DFT results

Within GGA-PBEsol, titanium replacing cobalt (Ti_Co) in chi-WCo3 (substitution level 1/18) is found to have a substitutional energy of 0.7 eV.

A (001) slab of ZrMnGe [I4/mmm] (thickness t = 13.5 Å) was studied in LDA, where its theoretical band gap E_g equals 0.0 eV.

Within CAM-B3LYP, Fe substituting for Cd in zinc-blende CdTe [F-43m] (1 in 16) is found to have a theoretical gap between the highest occupied and lowest unoccupied levels of 3.990 eV, a M_tot per cell of 4 Bohr magnetons and a maximum site-projected spin moment of 3.505 Bohr magnetons.

Within vdW-DF2, a (110) slab of CrMnAl2 [P4mm] (thickness t = 6.1 Å) is found to have a workfunction of 4.7 eV.